{"formula": "gaseous SiI(NMe2)", "case": "name: (dimethylamido)iodosilicon", "xc": "binary-encounter-Bethe (BEB) theory on G0W0 levels//ωB97X-D3(BJ)", "remark": "not checked against measurements", "total electron-impact ionization cross section Q_ion(10 eV) [Å²]": 0.522, "total electron-impact ionization cross section Q_ion(12 eV) [Å²]": 2.09, "total electron-impact ionization cross section Q_ion(15 eV) [Å²]": 4.58, "total electron-impact ionization cross section Q_ion(20 eV) [Å²]": 8.64, "total electron-impact ionization cross section Q_ion(30 eV) [Å²]": 13.9, "total electron-impact ionization cross section Q_ion(50 eV) [Å²]": 17.3}
{"formula": "Si(100)-(2×1) with one Si–NH2 and one Si–H on every dimer (same-side NH2 ordering along the row)", "case": "reaction N-H* + SiH3(NiPr2) → N-SiH3* + HNiPr2 (first ligand exchange), simulation cell of area 1.18 nm²", "xc": "HSE06-D3(BJ)//r²SCAN+rVV10", "remark": "its k-points omit Γ, so the gap may be too wide", "calculated pre-reaction bandgap of the thin slab with surface states included [eV]": 1.96, "E_HOMO (slab, vs. vacuum, before reaction) [eV]": -4.82, "slab ε_LUMO referenced to the vacuum level (before reaction) [eV]": -2.85, "calculated HOMO–LUMO gap of the thin slab after reaction (including surface states, any gaseous by-product removed) [eV]": 1.97, "E_HOMO − E_vac of the slab after the reaction step with any gaseous product removed [eV]": -4.91, "vacuum-aligned lowest empty level of the slab after reaction and purge of any gaseous product [eV]": -2.94}
{"formula": "Ta_i in amorphous SiO2", "case": "averaged over cells with only the lowest-energy site of each counted", "xc": "r2SCAN", "remark": "not checked against measurements; a learned potential made the glass", "E(+3/+2) - E_VBM [eV]": 1.18, "E(+2/+1) - E_VBM [eV]": 2.10, "E(+1/0) - E_VBM [eV]": 3.32}
{"formula": "O vacancy near the amorphous HfO2/amorphous InGaZn4O7 interface", "case": "0.2 Å into the amorphous HfO2 from interface 1, total charge 0, reaction: the O vacancy + H2 → 2 H on its cations", "xc": "HSE06", "remark": "one path at one site in one model; the climb out of an intermediate well exceeds this barrier; more than one step, with one saddle converged; not checked against measurements", "activation barrier in the forward direction [eV]": 0.41}